Compound  Space group  Case  Theory  Result
BiAtCl2  C2/m, #12  -  r2SCAN+rVV10  electron mass within layers 0.44 m_e; electron density of states mass 0.60 m_e; effective density of conduction states at 300 K 1.2e+19 per cm³; distance to the next conduction band 0.48 eV; hole mass 2.2 m_e; hole mass within layers 2.4 m_e
SrAu2Sn  P63/mmc  119Sn Mössbauer spectrum  r²SCAN  isomer shift against CaSnO3 or SnO2 (Sn) 1.93 mm/s; quadrupole splitting (Sn) 0.29 mm/s; field gradient Vzz (Sn) -3.45 ×10²¹ V/m²; field gradient's asymmetry (Sn) 0.00